Task: estimate the r2SCAN+rVV10 result for CoFe₆Mn (No. 139) (remark: doubtful).
Answer: energy relative to the P4/mmm ordering with 0% unlike pairs 21.01 meV atom⁻¹